Calculated properties

Formula & Symmetry & Case & Functional & Result \\
\hline
Pb3SnS3Se & R3m & - & HISS & V/N 26.5 Å³/atom \\
GaSnSb & P-3m1 & +1.5% uniaxial strain parallel to [1-100] & r2SCAN meta-GGA & unit cell dimension a 4.509 Å; lattice constant c 10.86 Å; density ρ 5.442 g/cm3; ⟨dNN⟩ 2.657 Å; minimum first-shell distance around Sb 2.726 Å; longest Sb bond length in the first coordination shell 2.827 Å \\